| Compound | Case | Theory | Remark | Formation energy w.r.t. Ru(s) + CH4(g) + H2(g) [eV] |
|---|---|---|---|---|
| Ru(CH2CHCH2)(cod) adsorbed on Ru(0001) | cod: 1,5-cyclooctadiene | optB88-vdW//rev-vdW-DF2 | the same calculation in rev-vdW-DF2 missed its lab check | 9.26 |